At the PBEsol level, Y$_{4}$AlGa$_{3}$O$_{12}$ (yttrium aluminum gallium oxide) in P$\bar{1}$, triclinic shows a bulk modulus K of 196 GPa.
According to MACE-MPA-0 (machine-learned potential), TaIrRhIn intermetallic in I$\bar{4}$m2, tetragonal has a bulk modulus K of 241 GPa.
At the PBEsol level, Cd$_{4}$MgSSe$_{4}$ in Imm2, orthorhombic (remark: doubtful) shows a static relative permittivity of 10.
At the SOGGA level, LaAuZnAl$_{2}$ intermetallic in I$\bar{4}$m2, tetragonal shows a formation enthalpy of -0.5 eV/atom.
According to SevenNet-0 (machine-learned potential), NbNi$_{2}$Mg intermetallic in P4/mmm, tetragonal has a formation enthalpy of -0.3 eV/atom.
At the rVV10 level, SrCaSc2As2O2 in Pm shows a formation enthalpy of -2.2 eV/atom.
According to r2SCAN+rVV10, In$_{3}$Ni$_{3}$Rh$_{3}$ScY$_{2}$ in Imm2, orthorhombic (biaxial ε$_{∥}$ = +0.5%, (010) plane) has a N(E) within ~0.4 eV of E$_{F}$ of 0.633 states/eV per atom, an energy difference ΔE with respect to the unstrained lattice of 0.552 meV per atom and a ⟨σ$_{∥}$⟩ (tension positive) of 1.009 GPa.
At the N12 level, Cu2Si in Cmcm shows a N(E) within ~0.2 eV of E$_{F}$ of 0.228 states/eV per atom and a structural energy difference relative to the P$\bar{6}$2m form of 11.25 meV per atom.
According to PBEsol, Ga$_{2}$InAsSb$_{2}$ in I$\bar{4}$m2, tetragonal has a G$_{H}$ of 27.12 GPa, a VRH-averaged elastic modulus E of 69.36 GPa, a C11 of 91.32 GPa, a C12 of 25.91 GPa, a C13 of 39.38 GPa and a C33 of 78.72 GPa.
At the PBEsol level, Cu$_{2}$NiPt intermetallic in P4/mmm, tetragonal (remark: doubtful: the average over energy may be far from the value at the Fermi level itself, and can even change the other way) shows a N(E) within ~0.2 eV of E$_{F}$ of 1.249 states/eV per atom.
According to rev-vdW-DF2, Rb$_{2}$SrCd$_{2}$S$_{4}$ (rubidium strontium cadmium sulfide) in C2/m, monoclinic (biaxial ε$_{∥}$ = -1%, (001) plane) has a theoretical direct gap E$_{g}$,dir of 1.636 eV.
At the GAM level, potassium hexachloroniobate(V) in R$\bar{3}$, rhombohedral (8 GPa) shows a static relative permittivity of 10.